Simulation summary

Task: estimate the G0W0@ωB97X-D3(BJ)//ωB97X-D3(BJ) result for gaseous BBr3(PMe3) (name: tribromo(trimethylphosphine)boron) (remark: not checked against measurements).
Answer: electron binding energy of occupied level 12, numbered downward from the highest with degenerate levels taken together 23.1 eV, electron binding energy of occupied level 13, numbered downward from the highest with degenerate levels taken together 23.6 eV, electron binding energy of occupied level 14, numbered downward from the highest with degenerate levels taken together 24.2 eV and electron binding energy of occupied level 15, numbered downward from the highest with degenerate levels taken together 25.7 eV